compound, space group, case, functional, remark, formation energy relative to that of Cl on Al's site [eV]
cubic OsAl, "Pm-3m, cubic", Cl at a vacancy of Os near Os on Al's site, r²SCAN, not checked against measurements, -0.63